First-principles data

Task: estimate the HSE06-D3(BJ)//r2SCAN+rVV10 result for the reaction Al-N-H* + Ti(NMe2)4 → Al-N-Ti(NMe2)3* + HNMe2 (next cycle's ligand exchange; following N-H* + AlMe3 → N-AlMe2* + CH4 and then N-AlMe2* + NH3 → N-AlMe(NH2)* + CH4 and then N-AlMe(NH2)* + NH3 → N-Al(NH2)2* + CH4; the grafted Al is bonded to one N and two NH2 of the surface) on β-Si3N4(0001) (NH2: 6.0/nm², NH: 6.0/nm²) (1.50 nm² cell) (remark: r2SCAN+rVV10 missed its lab check on barriers).
Answer: activation barrier (from the adsorbed state) 0.68 eV, transition-state energy (relative to the separated reactants) -0.18 eV, reverse barrier (from the adsorbed products) 0.69 eV and overall barrier (largest rise from any state to a later one, desorption included) 0.68 eV

Q: What does rev-vdW-DF2//r2SCAN+rVV10 give for the reaction O-Zr(C5H5)(NMe2)2* + H2O → O-Zr(C5H5)(NMe2)(OH)* + HNMe2 (co-reactant's ligand exchange; following O-H* + ZrCp(NMe2)3 → O-Zr(C5H5)(NMe2)2* + HNMe2; the grafted Zr is bonded to one O and one OH of the surface) on a-HfO2 slab with a surface OH concentration of 6.7 per nm² (1.19 nm² cell) (remark: r2SCAN+rVV10 missed its lab check on barriers; one patch of a glass that a learned potential made)?
A: The activation barrier (from the adsorbed state) is 0.54 eV, the transition-state energy (relative to the separated reactants) is -0.23 eV, the reverse barrier (from an intermediate) is 0.78 eV and the overall barrier (largest rise from any state to a later one, desorption included) is 0.61 eV.

Q: What does r2SCAN+rVV10 give for the etch step *Ga + *OH + HCl(g) + H2O(g) → *Ga-Cl + H2O(g) + H2O(g) (HCl turning OH into H2O, with H2O as the proton's relay) on (110) surface of GaAs capped with one OH on each top-layer Ga and one H on each top-layer As (1.35 nm² cell) (remark: not checked against measurements; a higher saddle may lie on the way; a lower path may exist; the saddle covers only a later part of the step; the saddle may be that of another motion; the surface is metastable, as it has a lower form)?
A: The activation barrier (from the start of the path) is 0.28 eV and the transition-state energy (relative to the separated reactants) is -1.29 eV.

Q: What does RPBE//r2SCAN+rVV10 give for the reaction NH3(g) + C2H5* → NH2* + C2H6(g) (exchange with a surface group; the molecule's H atom bonds to the surface group's C atom, and the rest of the molecule stays on the surface) at a surface In atom on H-terminated InN(0001) apart from the reaction site (H on three top atoms in four, a neighbouring In bears H, 1.30 nm² cell) (remark: not checked against measurements)?
A: The activation barrier (from the adsorbed state) is 1.37 eV, the transition-state energy (relative to the separated reactants) is 0.43 eV and the reverse barrier (from the adsorbed products) is 0.68 eV.

Q: What does HSE06-D3(BJ)//r2SCAN+rVV10 with a ωB97M-V cluster correction give for the etch step (*Ge)2(*GeH)Si(OH) + H2O(g) + H2O(g) → (*Ge)(*GeH)Si(OH)2 + *GeH + H2O(g) (H2O breaking the Si-Ge back bond, with a second H2O as the proton's relay) on (100) surface of Si0.5Ge0.5 whose dimers each carry OH on silicon and H on germanium, on alternate sides of the row (at the Si that starts bonded to O at 1.66, Ge at 2.39, Ge at 2.39 and Ge at 2.46 Å, whose 2.39 Å bond breaks, 1.22 nm² cell) (remark: r2SCAN+rVV10 missed its lab check on barriers; one random arrangement of the alloy)?
A: The activation barrier (from the adsorbed state) is 1.75 eV, the transition-state energy (relative to the separated reactants) is 0.52 eV and the reverse barrier (from the adsorbed products) is 1.45 eV.

Task: estimate the ωB97M-V//r2SCAN+rVV10 result for the reaction O-Cu(hfac)* + H2O → O-Cu(OH)* + Hhfac (co-reactant's ligand exchange; following O-H* + Cu(hfac)2 → O-Cu(hfac)* + Hhfac; the grafted Cu is bonded to one O of the surface) on α-cristobalite SiO2(101) with 4.9 Q3 silanols (single Si-OH) per nm² (1.63 nm² cell) (remark: r2SCAN+rVV10 missed its lab check on barriers; a higher saddle may lie on the way).
Answer: activation barrier (from the adsorbed state) 1.51 eV, transition-state energy (relative to the separated reactants) 0.48 eV, reverse barrier (from the adsorbed products) 0.15 eV and overall barrier (largest rise from any state to a later one, desorption included) 1.97 eV

Task: estimate the RPBE//r2SCAN+rVV10 result for the etch step SF4(g) → 2 F (each on 1 In) + SF2 (on 1 P) (SF4 breaking its S-F bond) on (110)-oriented InP with a clean surface (1.47 nm² cell) (remark: not checked against measurements; the saddle may be that of another motion).
Answer: activation barrier (from the start of the path) 0.25 eV, transition-state energy (relative to the separated reactants) 0.16 eV and reverse barrier 0.98 eV

Q: What does ωB97M-V//r2SCAN+rVV10 give for the reaction PH2C(CH3)3(g) → PHC(CH3)3* + H* (dissociative adsorption; PHC(CH3)3 goes to the In atom and H to the As atom) at two bonded surface atoms (bare In and bare As) on clean InAs(110) surface (1.57 nm² cell) (remark: r2SCAN+rVV10 missed its lab check on barriers)?
A: The activation barrier (from the adsorbed state) is 1.80 eV, the transition-state energy (relative to the separated reactants) is 0.67 eV and the reverse barrier is 1.28 eV.

Task: estimate the RPBE//r2SCAN+rVV10 result for the reaction WF6 → WF5* + F* (dissociative adsorption) on clean buckled-dimer Ge(100)-p(2×2) (1.28 nm² cell) (remark: r2SCAN+rVV10 missed its lab check on barriers; a lower path may exist; the saddle covers only part of the step).
Answer: activation barrier (from the adsorbed state) -0.24 eV, transition-state energy (relative to the separated reactants) 0.69 eV, reverse barrier (largest rise from a minimum to a saddle) 0.34 eV and overall barrier (largest rise from any state to a later one) 0.77 eV

Q: What does rev-vdW-DF2//r2SCAN+rVV10 give for the reaction H(g) + CH3* → CH4(g) (abstraction by a radical) at a surface C atom at a step's edge on H-covered 4H-SiC(0001) with bilayer steps, apart from the reacting sites (a neighbouring C bears H, 2.62 nm² cell) (remark: r2SCAN+rVV10 missed its lab check on barriers)?
A: The activation barrier (from the adsorbed state) is 0.85 eV, the transition-state energy (relative to the separated reactants) is 0.75 eV, the reverse barrier (from the adsorbed products) is 2.32 eV and the overall barrier (largest rise from any state to a later one, desorption included) is 0.85 eV.

Q: What does HSE06-D3(BJ)//r2SCAN+rVV10 give for the ligand transfer F* + B(CH3)3 → CH3* + BF(CH3)2, which hands CH3 to a top La atom (originally bonded to 9 F) on LaF3 surface with (0001) orientation (1.33 nm² cell) (remark: r2SCAN+rVV10 missed its lab check on barriers; a higher saddle may lie on the way; a lower path may exist; the barrier may be largely the molecule's release from another site; the saddle covers only a later part of the step)?
A: The activation barrier (from the adsorbed state) is 1.97 eV, the transition-state energy (relative to the separated reactants) is 1.21 eV and the overall barrier (largest rise from any state to a later one, desorption included) is 2.11 eV.

Task: estimate the r2SCAN+rVV10 result for the reaction N-AlEt2* + NH2 → N-AlEt(CH2CH2)* + NH3 (hydrogen abstraction by a radical; following N-H* + AlEt3 → N-AlEt2* + C2H6; the grafted Al is bonded to one N and one NH2 of the surface) on AlN(10-10), with one NH2 on each top Al and one H on each top N (0.93 nm² cell) (remark: not checked against measurements).
Answer: activation barrier (from the adsorbed state) 0.31 eV, transition-state energy (relative to the separated reactants) -0.10 eV, reverse barrier (from the adsorbed products) 0.99 eV and overall barrier (largest rise from any state to a later one, desorption included) 0.44 eV